Calculated properties

## rock-salt HfN
optB88-vdW results
density of states within about 0.2 eV of the Fermi level: 0.307 states/eV per atom
mean Fermi velocity: 10.77 10⁵ m/s

## Hf2ZrTiO8 (P-42m), -3% uniaxial strain along [110], other dimensions held
DFT-PBE results
theoretical band gap: 3.34 eV

## trigonal W2Mo2Se3Te5 (P3m1), (0001) in-plane biaxial strain of +1.6%
rev-vdW-DF2 results
energy relative to the unstrained cell: 6.144 meV/atom
mean in-plane stress, positive in tension: 2.629 GPa

## orthorhombic InGaPSb (Pmm2)
DFT-PBEsol results
remark: without LO-TO splitting
highest zone-center phonon: 300 cm-1